Computed values

Q: What does r2SCAN meta-GGA give for the (100) surface of Tm3Mg2Al (space group Cmmm)?
A: The E$_{vac}$ − E$_{F}$ is 3.6 eV.

Q: What does r2SCAN meta-GGA give for a (10-13)-oriented CoSn-type PtTl surface?
A: The E$_{vac}$ − E$_{F}$ is 4.2 eV.